| Formula | Symmetry | Method | Remark | Pugh ratio (K/G) | Longitudinal sound velocity [km/s] | Shear-wave speed cs [km/s] | Average sound velocity [km/s] | Debye temperature [K] | Minimal lattice thermal conductivity (k_min) [W m⁻¹ K⁻¹] |
|---|---|---|---|---|---|---|---|---|---|
| ZrNb6Sn6 | P6/mmm | r2SCAN meta-GGA | metallic, and in good metals electrons carry most of the heat | 1.47 | 5.24 | 3.13 | 3.46 | 374 | 0.84 |
| aluminum monotelluride | No. 187 | r²SCAN+rVV10 | - | 1.59 | 3.35 | 1.96 | 2.17 | 205 | 0.41 |